First-principles data

CH2CHCH2 adsorbed on Ni-terminated δ-Ni2Si(100) (axes b < a < c) precovered with 1.9 Cl per nm², 1.05 nm² cell
functional: optB88-vdW//rev-vdW-DF2
remark: the same calculation in rev-vdW-DF2 missed its lab check on clean surfaces
formation energy relative to CH4(g) and H2(g): 2.03 eV
ΔΔE_ads vs. clean surface (positive = weaker binding): 0.08 eV